| formula | symmetry | case | functional | remark | result |
|---|---|---|---|---|---|
| (33-62) TB in TaN (WC structure) | - | - | PBEsol + Landauer transport | the same calculation in r2SCAN missed its lab check on pure metals' clean boundaries; sensitive to the cell, as the crystal has few channels | spin-resolved specific resistance (spin up) 81.8 fΩ m²; spin-down RA product 85.9 fΩ m² |
| (2×1)-reconstructed Si0.5Ge0.5(100) surface with each dimer atom terminated by one hydrogen atom | - | etch step (*Ge)(*GeH)(*Si)SiF + HF(g) → (*GeH)(*Si)SiF2 + *GeH (HF breaking the Si-Ge back bond), at the Si that starts bonded to F at 1.61, Si at 2.36, Ge at 2.39 and Ge at 2.46 Å, whose 2.39 Å bond breaks, 1.22 nm² cell | HSE06-D3(BJ)//r²SCAN+rVV10 with a ωB97M-V cluster correction | r2SCAN+rVV10 missed its lab check on barriers; one random arrangement of the alloy | E_act (adsorbed reactants → TS) 1.65 eV; barrier height relative to the separated reactants 1.31 eV; Ea,rev 1.99 eV |
| fifth transition state in the aqueous cleavage of the Si-N bond of Si(NH2)3-N(SiH3)2 (a cluster model of silicon nitride) by water (helped by NH3) | - | 3 further explicit waters, etchant at 1 mol/L, associative path; at this point: Si-N breaks | ωB97M-V/SMD//B3LYP-D4 | - | bond order (Wiberg) of the Si–N linkage to the departing fragment 0.23; IAO atomic charge at the Si centre 1.72 e; charge of the departing N atom in the intrinsic atomic orbital basis -1.15 e |
| amorphous SiO2 with a surface Si-CH3 density of 4.1 nm⁻² | - | etch step (*O)3Si(CH3) + HF(g) → (*O)2SiF(CH3) + *OH (HF breaking the Si-O back bond), at the Si that starts bonded to O at 1.62, O at 1.64, O at 1.67 and C at 1.85 Å, whose 1.62 Å bond breaks, 1.45 nm² cell | r²SCAN+rVV10 | may include the release of crowding strain; one patch of a glass that a learned potential made; one site of one small amorphous model | change in surface-normal dipole per cell with products adsorbed vs. the pre-reaction surface (outward positive) 0.04 e Å |
| MoOCl3 + CO → MoCl3 + CO2 (O transfer, gas phase) | - | - | transition-state theory with Eckart tunneling on PBE0-D3(BJ)//ωB97X-D3(BJ) | the same calculation in ωB97M-V missed its lab check on rates; needs a change of spin, so may be far slower | log_10(k∞/cm³ molecule⁻¹ s⁻¹) at 100 °C on the doublet surface -29.7; log_10(k∞/cm³ molecule⁻¹ s⁻¹) at 200 °C on the doublet surface -26.5; log_10(k∞/cm³ molecule⁻¹ s⁻¹) at 300 °C on the doublet surface -24.3; log_10(k∞/cm³ molecule⁻¹ s⁻¹) at 400 °C on the doublet surface -22.8 |
| ceria (CeO2) | Fm-3m | interstitial Ru | DD-RSH-CAM | a lower state may be missing; this method missed its lab check on levels | zero-phonon line for hole capture in charge state +2 2.64 eV; Franck–Condon shift for hole capture at charge +2 0.78 eV; average phonon energy ⟨ħω⟩ for hole trapping at a defect of charge +2 62 meV; Huang–Rhys factor (lower bound) for hole capture in the +2 charge state 12.5; classical hole capture barrier (q = +2) 1.11 eV; photoluminescence peak energy for radiative recombination of a valence-band hole with the defect in charge state +2 1.86 eV |
| low-density a-InGaZnO4 model with ρ = 5.53 g·cm⁻³ | - | O atom (neighbours Ga at 1.94 Å (which has 3 O), Ga at 1.94 Å (4 O), Zn at 2.17 Å (4 O), In at 2.27 Å (4 O); 2.7 Å from the defect) at an O vacancy holding one H (charge +1; as H on metal; the missing O was bonded to 1 In and 2 Ga; nearest metals Ga at 1.8 Å, Ga at 1.8 Å, In at 2.2 Å, Zn at 3.4 Å and In at 3.4 Å) | HSE06 on r²SCAN geometries | such values missed their lab check; a learned potential made the glass | C_Q (e²qQ/h) of ¹⁷O -3.21 MHz; asymmetry parameter η of the electric field gradient tensor 0.59 |
| baddeleyite (zirconia) | - | Cu_Zr, charge -2, spin 1/2, about C1 symmetry, nucleus: O with 4 Zr at 2.14 to 2.26 Å, 4.41 Å from the atom with the most spin | PBEsol on HSE06 geometries | - | isotropic hyperfine parameter a for ¹⁷O -2.60 MHz; ¹⁷O axial hyperfine parameter b with A∥ = a + 2b -1.55 MHz; ¹⁷O quadrupole coupling constant -0.86 MHz; atomic spin population (Voronoi partitioning) 0.009 electrons |
| O vacancy decorated with 2 F atoms near the amorphous Al2O3/amorphous InGaZnO4 interface | - | 1.2 Å into the amorphous Al2O3 from interface 1 | HSE06 | one site in one model; includes a wider rearrangement of the stack; a lower structure may be missing; not checked against measurements | total binding energy with respect to 2 isolated F atoms (positive = stable), Fermi level at the a-InGaZnO4 valence band edge 2.93 eV; total binding energy with respect to 2 isolated F atoms (positive = stable), Fermi level at the middle of the a-InGaZnO4 band gap 5.56 eV; E_bind(2 F) referenced to free atoms, positive for binding, at EF = EC of a-InGaZnO4 8.18 eV |
| isolated Ag atom on substrate-free 1H-MoSe2 single layer with a through-thickness Se divacancy, one Se atom missing from each face at the same lateral site | - | at the transition state for passing through | r²SCAN+rVV10 | - | out-of-plane distance from the centre plane of the sheet 0.00 angstrom; Bader charge on the Ag atom -0.26 e; m_Hirshfeld(Ag) 0.03 μB; total magnetisation 1 μB; nearest-neighbor Ag–Mo distance 2.59 angstrom; deformation energy, E_def, of the 2D sheet 3.56 eV |
| amorphous In-Ga-Zn-O (In:Ga:Zn = 10:1:1) | - | H atom (neighbours In at 1.80 Å (which has 4 O), In at 1.99 Å (5 O); nearest O at 2.45 and 2.56 Å) at an O vacancy holding one H (charge -1; as H on metal; the missing O was bonded to 4 In; nearest metals In at 2.2 Å, In at 2.4 Å, In at 2.5 Å, In at 2.6 Å and In at 2.6 Å) | r²SCAN | such values missed their lab check, which had only other elements; a learned potential made the glass; it may ionize in a larger cell; metals trap two of the electrons, and in HSE06 such forms are almost never as stable as charge +1 | quadrupolar coupling C_Q(²H) 0.063 MHz; asymmetry parameter η of the electric field gradient tensor 0.28 |
| free-standing (111) slab of monoclinic (P21/c) Hf0.5Zr0.5O2 with 5 cation layers | - | Hf and Zr in alternate planes, with 3 NH3 taken up on each face per 49 Å² cell | one-shot HSE06 on r²SCAN+rVV10 orbitals and geometries | not checked against measurements; sensitive to the arrangement of H | ionization energy shift with respect to the bare film (referenced to the bulk band edge, average of both faces) -2.49 eV |
| IrO(CH2CHCHCH2)* → Ir(CH2CHCHCH2)* + O* on Ir(111) | - | - | optB88-vdW//rev-vdW-DF2 | the same calculation in rev-vdW-DF2 missed its lab check | activation barrier relative to the adsorbed reactant 0.45 eV |
| (2×1)-reconstructed Si(100) with OH/H-capped dimers (one of each per dimer), every OH on the same side of the row | - | etch step (*Si)2(*SiH)Si(OH) + HBr(g) → (*Si)2SiBr(OH) + *SiH2 (HBr breaking the Si-Si dimer bond), 1.18 nm² cell | RPBE//r²SCAN+rVV10 | not checked against measurements | E_ads before reaction (negative = bound) -0.08 eV; energy of reaction, separated reactants to product -0.24 eV |
| β-Si3N4(0001) with 6.0 NH2 and 6.0 NH per nm² | - | etch step (*N)2(*NH)SnF + HF(g) → (*N)2SnF2···*NH2 (HF adding across the Sn-N back bond (to *NH); Sn in place of the reacting Si atom), 1.50 nm² cell | r²SCAN+rVV10 | this method missed its lab check on barriers; the saddle may be that of another motion | E_act (adsorbed reactants → TS) 0.67 eV; barrier height relative to the separated reactants -0.13 eV; Ea,rev 1.16 eV |
| bare MgO(100) | - | W atom (bonded to 6 C, and to Mg of the surface) of intact adsorbed W(CO)6, coverage 0.71 per nm² | PBEsol ΔSCF on r²SCAN+rVV10 geometries | its lab check passed, but had no case like this; its calibration, in a metal, may not carry over; less sure for a transition metal in a compound | W 4f7/2 XPS peak position on a binding-energy scale zeroed at the adsorbate-free surface's vacuum level and calibrated with one measured line 35.88 eV |